Calculated properties

alpha-Al2O3, complex formed by Al-site Si and Al-site Zn, charge +1, spin 1/2, about C1 symmetry, nucleus: O with 3 Al at 1.84 to 1.95 Å and 1 Zn at 1.92 Å, 2.7 Å from the atom with the most spin; HSE06 hybrid DFT; isotropic ¹⁷O hyperfine coupling a -23.8 MHz; axial ¹⁷O hyperfine coupling b (A∥ = a + 2b) -27.5 MHz; quadrupole coupling eQVzz/h of ¹⁷O -4.19 MHz; field-gradient asymmetry η 0.70; net spin on the atom (in its Voronoi cell) 0.160 electrons; net s spin on the atom (in its PAW sphere) 0.004 electrons
monoclinic ZrO2 [P2_1/c], complex formed by O-site C and Zr-site Hf, charge -1, spin 1/2, on the O site with 4 Zr at a mean 2.21 Å, about C1 symmetry, nucleus: O with 2 Zr at 2.05 to 2.06 Å and 1 Hf at 2.16 Å, 2.95 Å from the atom with the most spin; DD-PBE0 on HSE06 geometries (remark: this charge is never the stable one); isotropic ¹⁷O hyperfine coupling a -6.57 MHz; axial ¹⁷O hyperfine coupling b (A∥ = a + 2b) -3.43 MHz; quadrupole coupling eQVzz/h of ¹⁷O -0.62 MHz; net spin on the atom (in its Voronoi cell) 0.022 electrons
ordered Hf0.5Zr0.5O2 [Pc], complex formed by Hf-site Ti and Hf-site Y, polar orthorhombic phase, Hf and Zr in alternate (001) planes, charge 0, spin 1/2, about C1 symmetry, nucleus: O with 1 Ti at 1.87 Å, 1 Zr at 2.25 Å and 1 Y at 2.55 Å, 2.26 Å from the atom with the most spin; DD-PBE0 on HSE06 geometries (remark: a lower, rearranged state exists); isotropic ¹⁷O hyperfine coupling a -42.2 MHz; axial ¹⁷O hyperfine coupling b (A∥ = a + 2b) -58.4 MHz; quadrupole coupling eQVzz/h of ¹⁷O -5.46 MHz; net spin on the atom (in its Voronoi cell) 0.370 electrons
monoclinic HfO2 [P21/c], W on Hf's site next to interstitial O, charge -1, spin 1/2, about C1 symmetry, nucleus: O with 1 W at 2.05 Å, 2 Hf at 2.06 to 2.09 Å and 1 O at 2.33 Å, 2.05 Å from the atom with the most spin; HSE06 hybrid DFT; isotropic ¹⁷O hyperfine coupling a -0.92 MHz; axial ¹⁷O hyperfine coupling b (A∥ = a + 2b) -3.66 MHz; net spin on the atom (in its Voronoi cell) 0.017 electrons; net p spin on the atom (in its PAW sphere) 0.002 electrons
cubic Y2O3 [Ia-3], N on O's site next to a vacancy of O, charge +2, spin 1/2, about C1 symmetry, nucleus: O with 4 Y at 2.22 to 2.42 Å, 4.16 Å from the atom with the most spin; HSE06 hybrid DFT; isotropic ¹⁷O hyperfine coupling a -3.61 MHz; axial ¹⁷O hyperfine coupling b (A∥ = a + 2b) -2.30 MHz; quadrupole coupling eQVzz/h of ¹⁷O -1.29 MHz; field-gradient asymmetry η 0.53; net spin on the atom (in its Voronoi cell) 0.013 electrons; net s spin on the atom (in its PAW sphere) 0.001 electrons
beta-Ga2O3 [C2/m], Li on Ga's site next to Si on Ga's site, charge 0, spin 1/2, on the Ga site with 4 O at a mean 1.84 Å and the Ga site with 4 O at a mean 1.84 Å, about C1 symmetry, nucleus: O with 2 Ga at 1.89 to 2.01 Å and 1 Li at 1.99 Å, with the most spin; r²SCAN on HSE06 geometries (remark: in a test radical the isotropic part was over 25% off the all-electron value); isotropic ¹⁷O hyperfine coupling a -98.9 MHz; axial ¹⁷O hyperfine coupling b (A∥ = a + 2b) -115 MHz
MgO [Fm-3m], B on Mg's site next to Ti on Mg's site, charge 0, spin 3/2, about C1 symmetry, nucleus: O with 1 B at 1.51 Å, 4 Mg at 2.03 to 2.43 Å and 1 Ti at 2.26 Å, 2.26 Å from the atom with the most spin; PBEsol on HSE06 geometries (remark: a state with opposed spins is lower; the ground state is unsure); isotropic ¹⁷O hyperfine coupling a -26.3 MHz; axial ¹⁷O hyperfine coupling b (A∥ = a + 2b) -1.83 MHz; quadrupole coupling eQVzz/h of ¹⁷O -3.92 MHz; net spin on the atom (in its Voronoi cell) 0.100 electrons
cassiterite (SnO2), Sn-site Tc, charge +1, spin 1, about C2h symmetry, nucleus: O with 3 Sn at 2.05 to 2.08 Å, 3.79 Å from the atom with the most spin, mean of 4 alike; DD-PBE0 on HSE06 geometries; isotropic ¹⁷O hyperfine coupling a -4.01 MHz; axial ¹⁷O hyperfine coupling b (A∥ = a + 2b) -0.61 MHz; quadrupole coupling eQVzz/h of ¹⁷O 6.68 MHz; net spin on the atom (in its Voronoi cell) 0.009 electrons